Br<sub>3</sub>PtS<sub>4</sub>SbSi (P-1, #2) by r2SCAN+rVV10 -> cell volume per atom 25.6 Å³/atom